DFT results

r2SCAN+rVV10 run on tetragonal (P42/nmc) HfO2 with Ba on 3.12% of the cation sites and compensating vacancies on 1.56% of the O sites, clamped to the polar phase's (111) plane at 0% biaxial strain, in its own lowest orientation, one quasi-random Hf31BaO63 cell (remark: the tetragonal cell is distorted, and is tetragonal only on average) finished: density = 10.442 g/cm^3, effective polar phonon frequency = 252 cm⁻¹
ωB97X-D3(BJ) run on transition state of the gas-phase ligand exchange Ni(acac)2 + BH3 → NiH(acac) + BH2OC(CH3)(CHC(CH3)(O)), triplet path, step 2 of 2; acac: acetylacetonate finished: distance between the Ni and O atoms whose bond is broken in the reaction = 2.13 Å, Ni-O MBO (bond broken on reaction) = 0.20, distance between the B and H atoms whose bond is broken in the reaction = 1.94 Å, B-H MBO (bond broken on reaction) = 0.26, Ni-H bond distance (bond that forms during the reaction) = 1.57 Å, Ni-H MBO (bond formed on reaction) = 0.72
DD-PBE0 run on an O vacancy in amorphous Ga-Zn oxide (Ga:Zn = 5:1), 174-atom sample no. 1 (remark: a learned potential made the glass; not checked against measurements; corrected for the glass's own relaxation; a lower path may be missing) finished: activation energy for long-range migration out of the deepest trap site, charge +2 = 2.01 eV
PBEsol with a finer k-mesh on r2SCAN+rVV10 geometries run on a shorted capacitor of wurtzite AlN (0001) between V-ended VN(111) electrodes, 8 cation planes thick, rock-salt VN strained to fit the film, abrupt single-domain model (remark: the same calculation in HSE06 missed its lab check; the electrode is strained by up to 5.6%; an electrode reconstructed) finished: electron injection barrier at the electrode from which the polarization points away = 1.29 eV, Φn (P pointing toward the interface) = 2.51 eV, hole SBH at the interface on the tail side of the polarization vector = 2.97 eV, hole Schottky barrier height with polarization pointing toward the interface = 1.75 eV
r2SCAN+rVV10 run on the fcc Ir(111) / one sheet of h-BN / fcc Ir(111) junction, listed from the bottom up, matched at 13:16:13 surface cells, strained by up to 1.2%, each crystal's close-packed rows turned from the last one's by 14° then 14°, the two leads twinned, taking the sheet's zigzag rows (remark: the same calculation in r2SCAN missed its lab check; an idealized interface) finished: work of adhesion (between the h-BN and the upper Ir) = 0.63 J/m²
PBEsol on r2SCAN+rVV10 geometries run on unsupported (210) nanosheet of 16 cation layers taken from cubic rock-salt MgO (Fm-3m), 2 adsorbed H2O per face in a 2×1 cell (39 Å²) (remark: the same calculation in r2SCAN+rVV10 missed its lab check) finished: surface energy (mean of both faces, relative to the crystal and free H2O at 0 K) = 0.26 J/m^2, E_ads per H2O on the clean slab (negative if exothermic) = -1.825 eV
HSE06 run on an adatom of Ti on free-standing monolayer SnS (puckered) (remark: a further charge may be stable) finished: most positive stable charge state = 2 e, minimum stable charge state = -1 e
CCSD(T)//ωB97X-D3(BJ) run on gas-phase dissociative electron attachment e⁻ + B(iPr)Cl2 → B(iPr)Cl + Cl⁻ (remark: not checked against measurements) finished: thermochemical threshold at 0 K = 1.67 eV
scalar-relativistic Hartree-Fock run on two-atom system of uncharged Ru and Te in free space, lowest-energy state found, with respect to the isolated atoms (remark: not checked against measurements) finished: interaction potential at an internuclear distance of 0.35 Å = 8768.4 eV, interaction potential at an internuclear distance of 0.4 Å = 6045.4 eV, interaction potential at an internuclear distance of 0.45 Å = 4366.2 eV, interaction potential at an internuclear distance of 0.5 Å = 3252.7 eV, interaction potential at an internuclear distance of 0.6 Å = 1865.7 eV, interaction potential at an internuclear distance of 0.7 Å = 1075.6 eV
DD-RSH-CAM run on rutile magnesium difluoride in P42/mnm, N interstitial defect (N(i)) (remark: the guest may have taken a host atom's site; this charge state isn't settled) finished: r_min(N–Mg), charge state q = -2 = 1.96 Å
r2SCAN run on rhenium impurity at the (10-12)[1-210] symmetric tilt boundary in hexagonal close-packed ruthenium, substitutional at a Ru site 1.9 Å from the GB plane, one solute per 0.69 nm² (remark: this method missed its lab check) finished: E_seg relative to a substitutional site in bulk Ru (negative if bound) = -0.01 eV
transition-state theory on ωB97M(2)//PBE0-D3(BJ) run on gas-phase reaction Al(OEt)3 + H2S → Al(OEt)2(SH) + EtOH (remark: not checked against measurements; the saddle lies below the separated products; the reactants first form a complex; the barrier from the reactants' complex may be much higher) finished: log10(k_obs/s⁻¹) under pseudo-first-order conditions, 100 Pa co-reactant, 200 °C = 3.9, log10(k_obs/s⁻¹) under pseudo-first-order conditions, 100 Pa co-reactant, 300 °C = 3.6, log10(k_obs/s⁻¹) under pseudo-first-order conditions, 100 Pa co-reactant, 400 °C = 3.4
r2SCAN-D4//ωB97X-D3(BJ) run on gas-phase dissociative electron attachment e⁻ + WPhCl5 → WPhCl4 + Cl⁻ (remark: not checked against measurements) finished: thermochemical threshold at 0 K = -1.47 eV
r2SCAN run on a-InGaZnO4 at a low density of 4.75 g/cm³, Ga atom (bonded to 4 O; 3.79 Å from the defect) at interstitial H (charge +1; as a hydroxyl; nearest metals Ga at 2.4 Å, Ga at 2.6 Å, Zn at 2.7 Å, Zn at 2.9 Å and In at 3.2 Å) (remark: not checked against measurements; a learned potential made the glass; without the cell's charged background, about 0.2 eV higher per unit of positive charge; with the core hole its sign may differ) finished: initial-state contribution to the Ga 1s binding energy shift from the average over Ga atoms in the defect-free film = -0.16 eV, initial-state Ga 1s core-level binding energy shift relative to the same atom in the defect-free structure = 0.05 eV
HSE06 run on wurtzite AlN alloyed with Mg and Si at 16.7% and 16.7% of the cation sites, respectively, 0 GPa, Al32Mg8Si8N48 quasirandom supercell, single configuration, one polar domain (remark: not checked against measurements) finished: stiffness tensor element c11 = 374 GPa, stiffness tensor element c12 = 133 GPa, stiffness tensor element c13 = 106 GPa, stiffness tensor element c33 = 345 GPa, stiffness tensor element c44 = 114 GPa
r2SCAN + dilute-defect thermodynamics run on Al5W in P6322, Al on W's site (remark: not checked against measurements) finished: effective energy of formation of the defect at low temperature, stoichiometric crystal = 1.55 eV